DFT results

With r²SCAN+rVV10, we obtain for a 5-atom Cu cluster on Al(111) (lowest heaped or upright form) a closest Cu···Cu contact within the cluster of 2.38 angstrom, a nearest-neighbour distance to surface Al of 2.38 angstrom, a μ$_{spin}$(cluster), Hirshfeld of 0.0 μB and an E$_{adh}$ (vs. isolated cluster at its as-adsorbed geometry, positive if bound) of 8.61 eV.
Calculations on the reaction RhCl(PF3)2* → Rh(PF3)2* + Cl* on Rh(211) with rev-vdW-DF2 (remark: this method puts whole depositions too far uphill; a bond is so stretched that an adsorbate may be little more than its pieces) yield a ΔE$_{r}$ (each adsorbed species calculated separately) of -0.59 eV.